First-principles data

Ba2SrSn2O7 (I4/mmm), at 5 GPa by MS-PBEl → calculated band gap Eg 2.89 eV
Se (C2221), -3% uniaxial strain along [010] by GW (G0W0@r2SCAN) → calculated band gap Eg 1.70 eV; vs measured: unstrained Se (grey (trigonal), P3121): band gap = 1.8 eV
MgHg2ZnTe4 (Pmm2) by SCAN → calculated band gap Eg 0.41 eV
NiGe2SeTe2 (I4/mmm), on the lattice of SnGe2SeTe2 by DFT (r2SCAN) → calculated band gap Eg 0.00 eV
ordered Sc0.5Ga0.5N (R-3m) by DFT-LDA → calculated band gap Eg 1.34 eV
MoCu5 (P-62m), on the lattice of MoNi5 by TM (remark: doubtful: the cell isn't fully relaxed) → calculated band gap Eg 0.00 eV
CaAg4P2 (Cmmm) by hybrid DFT (HSE06) → calculated band gap Eg 0.00 eV
PtNiCu2Al6 (P3m1) by GAM → calculated band gap Eg 0.00 eV